DFT results

Task: estimate the hybrid DFT (HSE06) result for LaHCl2 [R3m, no. 160].
Answer: computed energy band gap of an isolated layer 5.86 eV

Q: What does r2SCAN+rVV10 give for AuAlS2 [C2/c, no. 15]?
A: The computed energy band gap of an isolated layer is 3.32 eV and the computed E_g (monolayer, with SOC) is 3.20 eV.

Q: What does r2SCAN+rVV10 give for SrPd2F6 [C2/m, no. 12]?
A: The computed energy band gap of an isolated layer is 0.87 eV and the computed lowest single-layer direct bandgap is 1.06 eV.

Q: What does r2SCAN+rVV10 give for SrPuO2(TeO3)2 [C2/m]?
A: The computed energy band gap of an isolated layer is 1.56 eV, the computed lowest spin-allowed direct gap of the isolated layer is 1.72 eV and the computed E_g (monolayer, with SOC) is 1.23 eV.

Q: What does hybrid DFT (HSE06) give for Tl3Ni2F7 [Cmmm, no. 65]?
A: The computed energy band gap of an isolated layer is 4.59 eV.

Q: What does r2SCAN+rVV10 give for CrPoBr [P3m1, no. 156]?
A: The computed energy band gap of an isolated layer is 0.44 eV, the computed lowest spin-allowed direct gap of the isolated layer is 1.62 eV and the computed E_g (monolayer, with SOC) is 0.00 eV.

Q: What does hybrid DFT (HSE06) give for BaPb2(CO3)2F2 [R-3m]?
A: The computed energy band gap of an isolated layer is 5.13 eV.

Task: estimate the hybrid DFT (HSE06) result for ZrSnO3 [R-3, no. 148].
Answer: computed energy band gap of an isolated layer 4.16 eV

Task: estimate the hybrid DFT (HSE06) result for Ag2ZrBr6 [R-3, no. 148].
Answer: computed energy band gap of an isolated layer 2.93 eV

Q: What does hybrid DFT (HSE06) give for Na2Mg(SO3)2·2H2O [P-1]?
A: The computed energy band gap of an isolated layer is 5.63 eV.

Task: estimate the r2SCAN+U+rVV10 result for Ni2CoBr6 [C2/m, no. 12].
Answer: computed energy band gap of an isolated layer 2.50 eV and computed lowest spin-allowed direct gap of the isolated layer 3.01 eV

Q: What does hybrid DFT (HSE06) give for Sc2S3 [R-3m]?
A: The computed energy band gap of an isolated layer is 2.99 eV.

Q: What does hybrid DFT (HSE06) give for Ti3SeBr7 [P3, no. 143]?
A: The computed energy band gap of an isolated layer is 2.35 eV.

Q: What does r2SCAN+rVV10 give for Sn2Se3S [P-1]?
A: The computed energy band gap of an isolated layer is 1.17 eV, the computed lowest single-layer direct bandgap is 1.24 eV and the computed E_g (monolayer, with SOC) is 1.17 eV.

Q: What does hybrid DFT (HSE06) give for C8H11FeO5 [P21/m]?
A: The computed energy band gap of an isolated layer is 3.69 eV.

Q: What does hybrid DFT (HSE06) give for YbBiCl6 [C2]?
A: The computed energy band gap of an isolated layer is 2.99 eV.

Task: estimate the hybrid DFT (HSE06) result for Zn2SiTe4 [P-42m, no. 111].
Answer: computed energy band gap of an isolated layer 1.95 eV

Task: estimate the hybrid DFT (HSE06) result for Na2B2O4(OH)4·6H2O [P-1, no. 2].
Answer: computed energy band gap of an isolated layer 5.70 eV

Task: estimate the r2SCAN+rVV10 result for BiScS2 [P3m1, no. 156].
Answer: computed energy band gap of an isolated layer 0.00 eV

Task: estimate the r2SCAN+rVV10 result for Ta2WSe6 [C2/m].
Answer: computed energy band gap of an isolated layer 0.00 eV

Q: What does r2SCAN+rVV10 give for SiTe [Cmc21]?
A: The computed energy band gap of an isolated layer is 0.74 eV and the computed E_g (monolayer, with SOC) is 0.74 eV.

Task: estimate the hybrid DFT (HSE06) result for molybdenum ditelluride [P63/mmc, no. 194].
Answer: computed energy band gap of an isolated layer 1.50 eV

Task: estimate the hybrid DFT (HSE06) result for Pb5Sb2S8 [P-3m1, no. 164].
Answer: computed energy band gap of an isolated layer 0.79 eV

Task: estimate the hybrid DFT (HSE06) result for Cu2ZrBr6 [R-3, no. 148].
Answer: computed energy band gap of an isolated layer 2.57 eV

Task: estimate the hybrid DFT (HSE06) result for SnGeO3 [R-3, no. 148].
Answer: computed energy band gap of an isolated layer 4.74 eV

Q: What does hybrid DFT (HSE06) give for In2Se3 [C2/m]?
A: The computed energy band gap of an isolated layer is 1.73 eV.

Task: estimate the hybrid DFT (HSE06) result for AgSnH2F8 [P-1, no. 2].
Answer: computed energy band gap of an isolated layer 3.26 eV

Task: estimate the hybrid DFT (HSE06) result for TlYI4 [C2/m, no. 12].
Answer: computed energy band gap of an isolated layer 2.69 eV

Task: estimate the hybrid DFT (HSE06) result for Ca2Ga2O2Se3 [P-3m1].
Answer: computed energy band gap of an isolated layer 0.86 eV

Q: What does hybrid DFT (HSE06) give for BaSn2Sb2 [R-3m, no. 166]?
A: The computed energy band gap of an isolated layer is 1.01 eV.

Task: estimate the hybrid DFT (HSE06) result for Tl2NiI4Br2 [C2/m].
Answer: computed energy band gap of an isolated layer 0.38 eV

Task: estimate the hybrid DFT (HSE06) result for AgNbO(SeO3)2 [Cmcm, no. 63].
Answer: computed energy band gap of an isolated layer 3.01 eV